With r2SCAN+rVV10 with HSE06 band edges, we obtain for perovskite calcium stannate (010) contacted by MnGa(001) (remark: this method failed a lab check: a barrier's change between two metals on one substrate) an electron Schottky barrier of 1.10 eV and a hole Schottky barrier of 3.11 eV.